| formula | space group | case | experiment | functional | result |
|---|---|---|---|---|---|
| Sn4AlInNa2 | #4 | - | - | r2SCAN+rVV10 | E_form -0.2 eV per atom |
| TiMgLi2O4 | #31 | - | TiMgLi2O4 (phase not stated): static permittivity = 17.25 (ceramic, microwave frequency) | r2SCAN | ε(0) 7 |
| V3C2H | #166 | - | - | PBEsol | total magnetic moment per atom 0.0 μB per atom |
| PdMnTe | #62 | - | - | r2SCAN | G 28 GPa; elastic modulus 74 GPa |
| ZnZr3 | #223 | - | - | r2SCAN | total magnetic moment per atom 0.0 μB per atom |
| MoW5 | #65 | (111) facet | - | r2SCAN+rVV10 | vacuum work function 4.5 eV |
| Al3YN4 | #8 | - | - | r2SCAN+rVV10 | bulk modulus B 170 GPa |
| Al2SiO5 | #141 | - | Al2SiO5 (andalusite, Pnnm): density = 3.16 g/cm³ (specific gravity of mineral) | r2SCAN | crystal density 3.38 g cm⁻³; cohesive energy (E_coh) 6.45 eV per atom |
| lithium niobite | #194 | start: r²SCAN | - | GW (G0W0@r2SCAN) | theoretical band gap Eg 2.5 eV |
| Ag10Pd5Rh2Hf3 | #123 | - | - | r2SCAN | line resistivity at 8 nm linewidth and 300 K (square cross-section, r2SCAN) 23.8 uOhm cm |
| Cu2SCl | #122 | - | - | r2SCAN | crystal density 4.34 g cm⁻³; energy relative to the most stable decomposition products 11 meV per atom; cohesive energy (E_coh) 3.46 eV per atom; density of states at the Fermi energy 0.86 per eV per atom |
| 2H-tungsten(IV) sulfide | - | - | smallest direct gap = 2.0 eV (300 K, A exciton transition energy, exciton binding not added) | HSE06 | theoretical Eg^dir 2.30 eV |